| compound | system | method | remark | Rh 3d5/2 XPS peak position on a Fermi-referenced binding-energy scale calibrated with one measured line [eV] | Rh 3d5/2 chemical shift referenced to the substrate's own Rh 3d5/2 line [eV] |
|---|---|---|---|---|---|
| bare Rh(111) surface | surface Rh atom (bonded to 9 Rh, and to Ru of the adsorbate; level with the adsorbate-free surface's top heavy atom; one of 2 alike) beside intact adsorbed Ru(EtCp)2, surface coverage 1.01 nm⁻² | RPBE ΔSCF on r2SCAN+rVV10 geometries | its lab check passed, but had no case like this; partly dissociated, with a bond stretched by over 18% | 306.91 | -0.31 |